Computed values

r2SCAN+rVV10 run on Ti/Ru(0001) (single adatom, 3% biaxial compression) finished: distance to the nearest Ru atom (at its lowest site) = 2.36 Å, height above the clean surface's outermost atom (at its lowest site) = 1.82 Å, Bader charge (at its lowest site) = 1.14 e, magnitude of its Hirshfeld spin moment (at its lowest site) = 0.00 μB, energy in the hcp hollow less that in the fcc hollow = -0.349 eV